DFT results

Formula & Space group & System & Functional & Remark & Result \\
\hline
C16H28AgN2O2 & #15 & - & r²SCAN+D3(BJ) & - & average distance from the Ag site to its 4 nearest neighbors 2.175 Å \\
LuInSn2 & #129 & - & GGA-PBEsol & - & formation energy -0.40 eV per atom \\
Bi8Te3 & #166 & -0.5% biaxial strain in the (0001) plane & GGA-PBEsol & - & cell volume per atom 33.9 Å³/atom \\
Fe2Mn3Pt2Ni & #25 & +3% biaxial strain in the (001) plane & r²SCAN & - & density of states N(E) averaged over approximately EF ± 0.2 eV 0.911 states/eV per atom; electron spin polarization in an energy window around EF -38.37 %; maximum atom-resolved spin moment 3.501 Bohr magnetons \\
TiMoS2Se2 & #156 & +1.5% uniaxial strain along [11-20] & DFT-LDA & - & cell volume per atom 18.8 Å³/atom \\
HfRh2Cu & #123 & - & r²SCAN & - & incompressibility 211 GPa \\
Mn3Co4Al & #65 & Cmmm order with 42% unlike pairs & PET-OMat-S (machine-learned potential) & - & incompressibility 200 GPa \\
RuF2Br2 & #65 & - & r²SCAN+rVV10 & not the ground state & magnetization M 0.40 Bohr magnetons per atom \\